Simulation summary

DFT (PBEsol) run on Mg3Ge2CN6 in C2/m (remark: doubtful: the cell and its end members may not have kept one structure) finished: mixing enthalpy with respect to R-3m MgCN2 and R-3m MgGeN2 = 353.0 meV/atom